Formula	Symmetry	Functional	Shear modulus [GPa]	Young's modulus [GPa]	Poisson ratio	Density [g/cm³]	Hydrostatic bulk modulus [GPa]	Universal anisotropy index
Zr6FeAl2	P-62m	DFT (r2SCAN)	51.8	133	0.28	5.98	101	0.01
C26H22N4O2	P-1	r2SCAN+rVV10	5.1	13.6	0.33	1.41	11.9	6.1
Ca2Ga4MgPt3	P-4m2	DFT (r2SCAN)	21.9	61.1	0.39	8.37	92.3	3.1
InMg3N	Pm-3m	DFT (r2SCAN)	50.7	125	0.23	4.04	76.6	0.62